Computed values

With r²SCAN, we obtain for Hf2SnGeO8 (Cmmm) (-1.5% biaxial strain in the (010) plane) a largest Hf–ligand distance in the first coordination shell of 2.088 angstrom.
With PBE, we obtain for HfNb5N6 (No. 12) (-1.5% [100] uniaxial strain) a largest Hf–ligand distance in the first coordination shell of 2.220 angstrom and a ⟨ε_⊥⟩ of 0.507 %.
Calculations on Ti2TaHfSi4 (No. 47) (+2% biaxial strain parallel to (001)) with PBEsol yield a largest Hf–ligand distance in the first coordination shell of 2.939 angstrom and an out-of-plane strain ε_⊥ for the (001) orientation of -1.973 %.
With r²SCAN, we obtain for Hf3Si3N8 (No. 44) (at a pressure of 8 GPa) a largest Hf–ligand distance in the first coordination shell of 2.204 angstrom and a (V − V_0)/V_0 of -3.347 %.